Computed values

Formula & Symmetry & Theory & me* [m₀] \\
\hline
orthorhombic BrH3Sn & Cmc2_1 & r2SCAN-L & 0.51 \\